According to optB88-vdW, a neutral Cr vacancy in CrAl (Fd-3m) (32-atom cell, Cr-rich) (remark: doubtful: it includes the strain energy of another functional's geometry) has an E_form of 1.9 eV.